Simulation summary

At the PBEsol level, monoclinic Ga5PAs3Sb (space group Cm, no. 8) shows a direction-averaged hole mass mh (harmonic mean) of 0.067 m_e.
According to PBEsol, orthorhombic GeHfO3 (space group Amm2, no. 38) has a direction-averaged hole mass mh (harmonic mean) of 0.749 m_e.